DFT results

compound & system & method & remark & distance from Hf to its nearest bonded O neighbour [Å] & largest bonded Hf–O distance [Å] \\
\hline
aminated monoclinic HfO2(001), with 3.8 bridging NH2 and 3.8 bridging OH per nm² & surface Hf atom (bonded to 6 O; 1.7 Å below the adsorbate-free surface's top heavy atom) beside intact adsorbed hexafluoroacetylacetone (enol), coverage 0.95 per nm² & r2SCAN+rVV10 & the surface is metastable, as it has a lower form; at best metastable, as a reacted form is lower; a bond of the surface opens & 1.99 & 2.21 \\